Calculations on TlNbOBr4 (space group C2) (at 4 GPa) with rVV10 yield a calculated E_gap of 0.7 eV.
With HSE06, we obtain for monoclinic calcium zinc phosphide (CaZnP) (space group C2/m, no. 12) (+1% [010] uniaxial strain) a calculated minimum direct energy gap of 1.266 eV, an energy difference ΔE with respect to the unstrained lattice of 0.532 meV per atom and a uniaxial stress σ (positive in tension) of 0.789 GPa.
Calculations on L12 AgPt3 (space group Pm-3m, no. 221) (+0.8% [001] uniaxial strain) with v2-sregTM (remark: doubtful) yield a density of states N(E) averaged over approximately EF ± 0.2 eV of 0.920 states/eV per atom.
Calculations on hexagonal titanium selenide (Ti2Se) (space group P63/mmc, no. 194) with optB86b-vdW yield a density of states N(E) averaged over approximately EF ± 0.2 eV of 0.647 states/eV per atom.
With PBEsol, we obtain for tetragonal Ir-Cu compound IrCu3 (space group I4/mmm, no. 139) an atomic volume of 12 A^3/atom.
With HSE06, we obtain for Y2Ge2O7 (space group C2/m) (+2% biaxial strain in the (001) plane, other dimensions held) (remark: without LO-TO splitting) a maximum zone-center phonon frequency (no LO-TO splitting) of 942 cm⁻¹.
Calculations on orthorhombic Nb-Mo compound NbMo2 (space group Cmcm, no. 63) with HISS yield a density of states N(E) averaged over approximately EF ± 0.2 eV of 0.359 states/eV per atom.
With PBEsol, we obtain for InPO2S2 (space group P1) a CBM effective mass of 0.52 m_e.